DFT results

Cu₉YLa₂ in #166 by r²SCAN (remark: metallic, and in good metals electrons carry most of the heat) => K/G 2.88, longitudinal sound velocity 4.23 km/s, shear-wave speed c_s 2.06 km/s, Debye sound velocity v_D 2.31 km/s, Debye temperature θ_D 271 K, minimum lattice thermal conductivity 0.72 W/m·K
CrZrB₂ in #38 by r²SCAN (remark: metallic, and in good metals electrons carry most of the heat) => K/G 1.38, longitudinal sound velocity 8.27 km/s, shear-wave speed c_s 5.02 km/s, Debye sound velocity v_D 5.54 km/s, Debye temperature θ_D 746 K, minimum lattice thermal conductivity 2.1 W/m·K
Ga2MoO6 in P42/mnm by r²SCAN => K/G 2.12, longitudinal sound velocity 7.78 km/s, shear-wave speed c_s 4.18 km/s, Debye sound velocity v_D 4.67 km/s, Debye temperature θ_D 639 K, minimum lattice thermal conductivity 1.9 W/m·K
MnCa₂AsO₆ in #11 by r2SCAN+U => K/G 1.84, longitudinal sound velocity 7.73 km/s, shear-wave speed c_s 4.34 km/s, Debye sound velocity v_D 4.83 km/s, Debye temperature θ_D 651 K, minimum lattice thermal conductivity 1.9 W/m·K